DFT results

Q: What does LAK on r²SCAN geometries give for an In atom (bonded to 5 O; to 6 O without the defect; 2.65 Å from the defect) at an O vacancy (charge +2; the missing O was bonded to 4 In; nearest metals In at 2.2 Å, In at 2.4 Å, In at 2.6 Å, In at 2.7 Å and In at 3.5 Å) in amorphous indium-gallium oxide (2:1 In:Ga) (remark: such values missed their lab check, which had only other elements; a learned potential made the glass)?
A: The C_Q(¹¹⁵In) is -208 MHz.

Task: estimate the LAK on r²SCAN geometries result for an In atom (neighbours O at 2.11, 2.11, 2.17 and 2.22 Å; H at 1.77 Å; nearest metal Zn at 3.18 Å; 1.77 Å from the defect) at an O vacancy holding one H (charge -1; as H on metal; the missing O was bonded to 3 In; nearest metals In at 1.9 Å, In at 2.0 Å, In at 3.4 Å, In at 3.5 Å and Zn at 3.5 Å) in amorphous indium-zinc oxide (5:1 In:Zn) (remark: such values missed their lab check, which had only other elements; a learned potential made the glass; it may ionize in a larger cell; metals trap two of the electrons, and in HSE06 such forms are almost never as stable as charge +1).
Answer: C_Q(¹¹⁵In) -167 MHz and EFG asymmetry parameter η 0.64